Simulation summary

Q: What does rev-vdW-DF2 give for a neutral Hf-on-Te antisite in Hf2NbTe2 [I4/mmm] (25-atom cell, from the pure elements)?
A: The defect formation enthalpy ΔH_f is 2.8 eV.

Q: What does TM give for neutral Al on the Be site (Al_Be) in AlInBeSe4 [No. 82] (56-atom supercell, elemental reference states) (remark: doubtful: it includes the strain energy of another functional's geometry)?
A: The defect formation enthalpy ΔH_f is 0.6 eV.

Q: What does PBEsol+D3 give for a neutral missing Se atom (V_Se) in a sheet of InSbSeTe2 (35-atom supercell, elemental reference states) (remark: doubtful: it includes the strain energy of another functional's geometry)?
A: The defect formation enthalpy ΔH_f is 2.4 eV.

Q: What does r²SCAN give for a neutral missing Y atom (V_Y) in YCa3 [No. 129] (Ca-rich case, periodic cell with 32 atoms)?
A: The defect formation enthalpy ΔH_f is 2.0 eV.